compound, symmetry, case, functional, remark, result
NiTi, P21/m, +1.2% shear strain between [100] and [010], PBEsol, doubtful: it relaxed to a cell whose proportions differ from the given one's by over 8%; without LO-TO splitting, highest optical phonon frequency at Γ 254 1/cm
ordered GeS0.25Se1.75, P3m1, -, rVV10, -, mass density 5.190 g/cc; mean nearest-neighbour (NN) spacing 2.606 Å; lattice parameter along the a axis 3.665 Å; c 24.08 Å; mean Ge-site bond distance (CN = 6) 2.610 Å
Al3BN4, P-43m, "+1% biaxial strain in the (110) plane, other dimensions held", r2SCAN, -, E_strained − E_unstrained 3.382 meV/atom; mean in-plane stress (negative in compression) 5.762 GPa
NaRhTe2, R-3m, -, PBEsol, -, volume 24.9 Å³/atom
ordered In0.5Al0.5P, I-42d, biaxially strained by +3% in the (001) plane, rVV10, -, volume 24.2 Å³/atom
In4AlGaN6, Pm, -, r2SCAN, without LO-TO splitting, highest optical phonon frequency at Γ 683 1/cm
TaHf2MoCo2, Fmm2, -, SevenNet-l3i5 (machine-learned potential), -, volume 16.1 Å³/atom
WPt8, I4/mmm, -, r2SCAN, -, E_f -0.21 eV per atom